DFT results

formula; space group; method; mean electron effective mass [m_e]
Zr₃Ge₃N₈; Imm2, orthorhombic; PBEsol; 0.25